Mg2Ag6In (P42/mnm) by r2SCAN → Bader volume averaged over Mg sites 6.3 Å^3, Bader volume averaged over Ag sites 21.3 Å^3, Bader volume averaged over In sites 21.8 Å^3